Simulation summary

formula; system; theory; remark; segregation energy from a substitutional site in bulk NiSi (negative if bound) (most stable site) [eV]
C_Si at the (111) twin boundary of MnP-type NiSi; areal solute density 1/1.14 nm⁻²; DFT (PBEsol); not checked against measurements; -1.19